First-principles data

Compound, Space group, Functional, Remark, Transverse speed of sound in a polycrystal [km/s], Elastic Debye temperature [K]
Sc6SiGe2Se3, C2/m, PET-OMat-S (machine-learned potential), -, 3.051, 366.4
LaGaSe2, P21, DFT-PBEsol, -, 2.422, 277.3
InGa3Al2As6, Pmm2, DFT-PBEsol, -, 2.816, 324.8
CsRbAu2Br2F4, Cm, DFT-r2SCAN, doubtful: it relaxed to a cell whose proportions differ from the given one's by over 8%, 0.854, 94.78
TaNb2N5, Cmc21, PET-OMat-S (machine-learned potential), -, 3.574, 504.2
Co6N, P-31m, DFT-PBEsol, -, 3.338, 519.9
Ag2MnSiS3Se, Cm, DFT-PBEsol, -, 1.915, 232.4
MgZnCd3Te5, P1, PET-OMat-S (machine-learned potential), -, 1.683, 172.4
Y3LuCo4, Cm, SevenNet-l3i5 (machine-learned potential), -, 1.385, 172.8
CdIn2Se2Te2, C2, DFT-PBEsol, -, 1.594, 167.5
Sr2PdPtH8, C2/m, MACE-MPA-0 (machine-learned potential), -, 1.941, 276.4
Hg4MgZnSeTe5, Cm, DFT-PBEsol, -, 1.460, 153.8
β-ZrSi, -, DFT-PBEsol, -, 4.120, 526.1
Ba2SnGe, Amm2, HSEsol, -, 1.929, 194.5
MgAs2O6, C2/m, DFT-PBEsol, -, 3.007, 427.0
Sr2AuAs, R3m, DFT-PBEsol, -, 1.611, 169.1
Mg2LaYNi4Ga4, C2/m, PET-OMat-S (machine-learned potential), -, 2.377, 304.9
BaCaOsO6, P3, DFT-PBEsol, -, 2.360, 334.3
AgAlSeS, Cc, DFT-PBEsol, -, 2.061, 245.7
ordered Na2Se0.75S0.25, Pm-3m, DFT-PBEsol, -, 2.532, 286.3
In2Si2S3O3, P1, DFT-PBEsol, -, 2.942, 379.3
NiAu5Pd2, C222, EAM (force field), -, 1.476, 198.4
Ge3Si11, I-4m2, DFT-PBEsol, -, 4.426, 532.6
Ni3PtAl8, Pm-3m, BEEF-vdW, -, 3.072, 406.5
SrCaPd2O6, Amm2, SevenNet-0+D3(BJ) (machine-learned potential), doubtful: it relaxed to a cell whose proportions differ from the given one's by over 8%, 3.145, 459.4
Ta5Nb3Au2, Amm2, PET-OMat-S (machine-learned potential), -, 1.708, 219.0
MgCdZnTeSe2, Pm, PET-OMat-S (machine-learned potential), -, 1.907, 207.2
Ba3SrAsSe2I, Pm, PET-OMat-S+D3(BJ) (machine-learned potential), -, 2.008, 200.0
CdGa2O4, Imma, DFT-PBEsol, -, 3.158, 468.9
Hg4Zn4Se7S, P1, Stillinger-Weber (force field), -, 1.850, 211.4
Li2ThGeSe2S2, P2/m, DFT-PBEsol, -, 2.193, 261.1
Fe3Al2Si, P-3m1, DFT-PBEsol, -, 4.543, 676.1